r²SCAN predicts that Zn4CdS3Se2 [Immm] (remark: doubtful: the cell and its end members may not have kept one structure) has a mixing energy relative to Cd5S3Se2 and Zn5S3Se2 in the Immm structure of 17.02 meV atom⁻¹.

MACE-MPA-0 (machine-learned potential) gives Zn3Cd2S3Se2 [Immm] (remark: doubtful: the cell and its end members may not have kept one structure) a mixing energy relative to Cd5S3Se2 and Zn5S3Se2 in the Immm structure of 31.47 meV atom⁻¹.